Calculated properties

* orthorhombic BaTbMn2O6 [#65]: HSE06 (remark: 4f levels left out) calculated VBM–CBM gap 0.0 eV
* ScTi4Pt5 [P4/mmm]: r2SCAN imaginary dielectric function ε2 (interband only) at 0.5 eV 27, imaginary dielectric function ε2 (interband only) at 0.75 eV 26, imaginary dielectric function ε2 (interband only) at 1 eV 33, imaginary dielectric function ε2 (interband only) at 1.25 eV 45, imaginary dielectric function ε2 (interband only) at 1.5 eV 33, imaginary dielectric function ε2 (interband only) at 2 eV 20
* orthorhombic CaPdGa [#62]: r2SCAN G-modulus 15.2 GPa, Young's modulus of elasticity 42.6 GPa, Poisson ratio (ν) 0.40, density 5.96 g cm⁻³, inverse volume compressibility 67.4 GPa, universal anisotropy factor AU 4.7
* LaTcO4Br [C2/m]: r2SCAN energy above the convex hull 25 meV per atom, energy of cohesion 5.52 eV atom⁻¹, density 4.56 g cm⁻³
* rhombohedral BaPdInGa [#160]: r2SCAN unscreened free-carrier plasma energy ħω_p 4.37 eV, lowest of the three principal unscreened plasma energies 3.10 eV, lowest bulk plasmon energy 2.51 eV, width of the transparency window above the plasmon 0.00 eV, −ε′/ε″ (633 nm) 0.73, solar energy absorption of an opaque layer 44 %
* Nb5Mo4Ni [P4/mmm]: r2SCAN per-atom electron population of the occupied Nb(4d) states 4.2, band center ε_4d − EF of occupied Nb states -2.27 eV, per-atom electron population of the occupied Mo(4d) states 5.3, band center ε_4d − EF of occupied Mo states -2.10 eV, per-atom electron population of the occupied Ni(3d) states 8.7, band center ε_3d − EF of occupied Ni states -2.47 eV
* monoclinic La2NpO6 [#12]: r2SCAN energy above the convex hull 26 meV per atom, energy of cohesion 6.76 eV atom⁻¹, density 7.82 g cm⁻³, formation energy per atom including spin-orbit coupling -3.531 eV atom⁻¹
* trigonal MgZnO2 [#156]: r2SCAN per-atom electron population of the occupied Zn(3d) states 9.9, zinc 3d band centre (filled states only, valence band top at zero) -4.64 eV, per-atom electron population of the occupied O(2p) states 5.4, oxygen 2p band centre (filled states only, valence band top at zero) -2.18 eV